Simulation summary

* CaPdAs in P-6m2: r²SCAN minimum Pd–As interatomic distance 2.45 angstrom, minimum Ca–As interatomic distance 3.19 angstrom
* MoCrB2 in I41md: r²SCAN magnitude of the Cr quadrupole coupling constant 4.05 MHz, frequency of the uppermost Cr NQR line 2.03 MHz
* NiAuO$_2$ in P6$_3$/mmc: r²SCAN+U real dielectric function ε$_1$(633 nm) 0.96, ε″(633 nm) 3.5
* La$_3$Mg$_5$ in Cmmm: r²SCAN average net Bader charge per La atom 0.58 e, average net Bader charge per Mg atom -0.35 e
* AgZn$_4$Al in F$\bar{4}$3m: r²SCAN 4d-projected local density of states at the Fermi level per eV per silver atom 0.044, 3d-projected local density of states at the Fermi level per eV per zinc atom 0.008, 3p-projected local density of states at the Fermi level per eV per aluminum atom 0.24
* Ti$_3$Ni in Cmcm: r²SCAN ε$_2$^inter(3 eV) 20, ε$_2$^inter(5 eV) 8.4
* Pm6NiSi2S14 in P3: r²SCAN E$_f$ -1.85 eV atom⁻¹
* Y$_3$IrGa$_3$Ge$_2$ in P$\bar{6}$2m: r²SCAN optical reflectivity R at 450 nm 54 %, optical reflectivity R at 550 nm 48 %, optical reflectivity R at 633 nm 55 %, optical reflectivity R at 650 nm 55 %
* Na2CdSiS4 in I-4: r²SCAN shifted to the HSE06 gap n$_{⊥c}$ (λ = 589 nm) 2.12, refractive index for 589 nm light polarised parallel to the c-axis 2.09
* Ni$_7$Ge in Fm$\bar{3}$m: r²SCAN logarithmic volume derivative of the magnetic moment 1.07, bulk modulus of elasticity 210 GPa
* Cs2Ce2S5 in Cmce: r²SCAN+rVV10 m*$_h$,∥c 1.2 m₀, hole effective mass along the b axis 1.2 m₀
* MgCuP in Pnma: GW (G0W0@HSE06) quasiparticle weight at the valence band maximum 0.77, quasiparticle renormalization factor Z at the CBM 0.79